Ta2Mo4CrWN4 [I4mm] | r2SCAN meta-GGA (remark: doubtful: the cell and its end members may not have kept one structure) | energy of mixing from TaMo2CrN2 and TaMo2WN2 in the P4mm structure -22.20 meV/atom